formula	theory	remark	result
C diffusion along the Σ9 (111)/(-1-15)[1-10] asymmetric tilt grain boundary in fcc Cu	RPBE	the same calculation in r2SCAN missed its lab check; metastable, as the host can rebuild around the defect	activation enthalpy of diffusion in the [1-10] direction, including any defect formation enthalpy 0.38 eV; activation enthalpy of diffusion in the [11-2] direction, including any defect formation enthalpy 1.45 eV; activation energy difference relative to bulk diffusion, along the easiest direction -0.68 eV; activation energy in the easiest direction minus the bulk value, plus the segregation energy -1.16 eV
Al diffusion along the Σ11 (113)[1-10] symmetric tilt grain boundary in bcc Mo	RPBE	the same calculation in r2SCAN missed its lab check	activation enthalpy of diffusion in the [1-10] direction, including any defect formation enthalpy 1.79 eV; activation enthalpy of diffusion in the [33-2] direction, including any defect formation enthalpy 2.76 eV; activation energy difference relative to bulk diffusion, along the easiest direction -2.19 eV; activation energy in the easiest direction minus the bulk value, plus the segregation energy -2.57 eV
fluorine diffusion along the [-111]-tilt Σ13 (431) symmetric grain boundary in bcc W	RPBE	the same calculation in r2SCAN missed its lab check	activation enthalpy of diffusion in the [-111] direction, including any defect formation enthalpy 0.59 eV; activation enthalpy of diffusion in the [2-57] direction, including any defect formation enthalpy 2.12 eV; activation energy difference relative to bulk diffusion, along the easiest direction -0.55 eV; activation energy in the easiest direction minus the bulk value, plus the segregation energy -3.16 eV
Co diffusion along the (11-23)[1-100] symmetric tilt grain boundary in hcp Ru	PBEsol	the same calculation in r2SCAN missed its lab check; may depend on the cell's width	activation enthalpy of diffusion in the [11-2-2] direction, including any defect formation enthalpy 2.62 eV; activation energy difference relative to bulk diffusion, along the easiest direction -3.47 eV; activation energy in the easiest direction minus the bulk value, plus the segregation energy -3.72 eV